Computed values

ZrGe₂O₆ in C222, orthorhombic; DFT (PBEsol); calculated minimum direct band gap: 4.278 eV
ScZn2Te3Cl in P-6m2; DFT (r2SCAN); calculated minimum direct band gap: 0.867 eV
TiPtS₄ in P2/m, monoclinic, keeping the HfPtS₄ lattice; PBE+D3(BJ); calculated minimum direct band gap: 0.496 eV
Cd₄HfSnO₈ in P2/m, monoclinic, at p = 7.5 GPa; HSE06@PBE; calculated minimum direct band gap: 2.617 eV
monoclinic NaOH in P21/m, +1.5% biaxial strain in the (010) plane; GW (G₀W₀@PBE); calculated minimum direct band gap: 5.788 eV
Ge₂SbGaS₅ in P3m1, trigonal; DFT-LDA; calculated minimum direct band gap: 0.500 eV
Ga₃ScO₆ in R3, rhombohedral; SCAN; calculated minimum direct band gap: 3.716 eV
Ca4SiIBr3 in P-43m; PBE0@PBE; calculated minimum direct band gap: 1.730 eV